Simulation summary

At the WC level, MnS₂ (space group Fd-3m) ([111] axis strained uniaxially by +1.5%) shows a density of states within about 0.4 eV of the Fermi energy of 0.390 states/eV per atom, an electron spin polarization in an energy window around E_F of -10.51 % and a largest atomic spin magnetic moment of 2.718 μB. In experiments on unstrained MnS2 (Pa-3), the ordered moment is 5 μB (for Mn, 4.2 K).